Calculated properties

intermetallic Zr$_{3}$Co$_{4}$Zn (No. 166) / PBEsol+DMFT / largest lasting magnetic moment of any d shell in the paramagnetic regime 0.537 μ_B / largest instantaneous d-shell magnetic moment 1.501 μ_B / quasiparticle mass enhancement factor m*/m$_{b}$ 1.785
Heusler Zr$_{2}$TiAl / PBEsol+DMFT / largest lasting magnetic moment of any d shell in the paramagnetic regime 1.094 μ_B / largest instantaneous d-shell magnetic moment 1.883 μ_B / quasiparticle mass enhancement factor m*/m$_{b}$ 1.924
Pd5Ge (R32), on the lattice of Pd5Sn / PBEsol+DMFT / largest lasting magnetic moment of any d shell in the paramagnetic regime 0.040 μ_B / largest instantaneous d-shell magnetic moment 0.694 μ_B / quasiparticle mass enhancement factor m*/m$_{b}$ 1.086
TaRu3Co2 (P-6m2) / PBEsol+DMFT / largest lasting magnetic moment of any d shell in the paramagnetic regime 0.626 μ_B / largest instantaneous d-shell magnetic moment 1.627 μ_B / quasiparticle mass enhancement factor m*/m$_{b}$ 1.662
yttrium nickel phosphide (YNi$_{6}$P$_{4}$) (No. 187) / PBEsol+DMFT / largest lasting magnetic moment of any d shell in the paramagnetic regime 0.055 μ_B / largest instantaneous d-shell magnetic moment 1.009 μ_B / quasiparticle mass enhancement factor m*/m$_{b}$ 1.213
intermetallic HfRuIrGa (No. 216) / PBEsol+DMFT / largest lasting magnetic moment of any d shell in the paramagnetic regime 0.046 μ_B / largest instantaneous d-shell magnetic moment 1.426 μ_B / quasiparticle mass enhancement factor m*/m$_{b}$ 1.085
TiOsGa2 (F-43m) / PBEsol+DMFT / largest lasting magnetic moment of any d shell in the paramagnetic regime 0.065 μ_B / largest instantaneous d-shell magnetic moment 1.582 μ_B / quasiparticle mass enhancement factor m*/m$_{b}$ 1.055
titanium vanadium germanide (TiVGe) (No. 139), [100] axis strained uniaxially by -0.5% / PBEsol+DMFT / largest lasting magnetic moment of any d shell in the paramagnetic regime 0.183 μ_B / largest instantaneous d-shell magnetic moment 1.853 μ_B / quasiparticle mass enhancement factor m*/m$_{b}$ 1.242
Sc2TiPd3 (P2/m) / PBEsol+DMFT / largest lasting magnetic moment of any d shell in the paramagnetic regime 0.298 μ_B / largest instantaneous d-shell magnetic moment 1.645 μ_B / quasiparticle mass enhancement factor m*/m$_{b}$ 1.131
magnesium nickel sulfide (MgNi$_{3}$S$_{4}$) (No. 215), same cell size and shape as MnNi$_{3}$S$_{4}$ / PBEsol+DMFT / largest lasting magnetic moment of any d shell in the paramagnetic regime 0.203 μ_B / largest instantaneous d-shell magnetic moment 1.102 μ_B / quasiparticle mass enhancement factor m*/m$_{b}$ 1.493
hafnium ruthenium nitride (HfRu$_{3}$N$_{4}$) (No. 221) / PBEsol+DMFT / largest lasting magnetic moment of any d shell in the paramagnetic regime 0.474 μ_B / largest instantaneous d-shell magnetic moment 1.485 μ_B / quasiparticle mass enhancement factor m*/m$_{b}$ 1.534
zirconium manganese oxide (Zr$_{3}$MnO) (No. 221), [110] axis strained uniaxially by -1% / PBEsol+DMFT / largest lasting magnetic moment of any d shell in the paramagnetic regime 3.566 μ_B / largest instantaneous d-shell magnetic moment 3.725 μ_B
niobium nitride (Nb$_{3}$N) (No. 187) / PBEsol+DMFT / largest lasting magnetic moment of any d shell in the paramagnetic regime 0.102 μ_B / largest instantaneous d-shell magnetic moment 1.754 μ_B / quasiparticle mass enhancement factor m*/m$_{b}$ 1.115
magnesium silver titanium selenide (MgAg$_{2}$TiSe$_{4}$) (No. 82) / PBEsol+DMFT / largest lasting magnetic moment of any d shell in the paramagnetic regime 0.000 μ_B / largest instantaneous d-shell magnetic moment 1.490 μ_B
magnesium iron oxide (MgFe$_{2}$O$_{3}$) (No. 12) / PBEsol+DMFT (remark: not the ground state) / largest lasting magnetic moment of any d shell in the paramagnetic regime 3.850 μ_B / largest instantaneous d-shell magnetic moment 3.869 μ_B
CoAgSn4 (P4/mmm) / PBEsol+DMFT / largest lasting magnetic moment of any d shell in the paramagnetic regime 0.179 μ_B / largest instantaneous d-shell magnetic moment 1.373 μ_B / quasiparticle mass enhancement factor m*/m$_{b}$ 1.203
VCr$_{3}$Se$_{3}$S$_{3}$ (No. 1) / PBEsol+DMFT (remark: not the ground state) / largest lasting magnetic moment of any d shell in the paramagnetic regime 3.130 μ_B / largest instantaneous d-shell magnetic moment 3.353 μ_B
vanadium lead oxide (VPbO$_{2}$) (No. 166) / PBEsol+DMFT / largest lasting magnetic moment of any d shell in the paramagnetic regime 1.948 μ_B / largest instantaneous d-shell magnetic moment 2.158 μ_B
delafossite CuAlO2 (R-3m), +0.5% biaxial strain in the (10-10) plane / PBEsol+DMFT / largest lasting magnetic moment of any d shell in the paramagnetic regime 0.000 μ_B / largest instantaneous d-shell magnetic moment 0.360 μ_B
intermetallic LiLuNiSn (No. 216), -2% (001) biaxial strain / PBEsol+DMFT / largest lasting magnetic moment of any d shell in the paramagnetic regime 0.016 μ_B / largest instantaneous d-shell magnetic moment 0.981 μ_B
Ni$_{5}$PTe$_{2}$ (No. 139) / PBEsol+DMFT / largest lasting magnetic moment of any d shell in the paramagnetic regime 0.075 μ_B / largest instantaneous d-shell magnetic moment 0.993 μ_B / quasiparticle mass enhancement factor m*/m$_{b}$ 1.333
tantalum nickel silicide (TaNi$_{2}$Si$_{2}$) (No. 139) / PBEsol+DMFT / largest lasting magnetic moment of any d shell in the paramagnetic regime 0.035 μ_B / largest instantaneous d-shell magnetic moment 0.944 μ_B / quasiparticle mass enhancement factor m*/m$_{b}$ 1.104
HfNbCAl (No. 186) / PBEsol+DMFT / largest lasting magnetic moment of any d shell in the paramagnetic regime 0.000 μ_B / largest instantaneous d-shell magnetic moment 1.693 μ_B / quasiparticle mass enhancement factor m*/m$_{b}$ 1.039
Zr4PdHg (P4/mmm) / PBEsol+DMFT / largest lasting magnetic moment of any d shell in the paramagnetic regime 0.017 μ_B / largest instantaneous d-shell magnetic moment 0.782 μ_B / quasiparticle mass enhancement factor m*/m$_{b}$ 1.003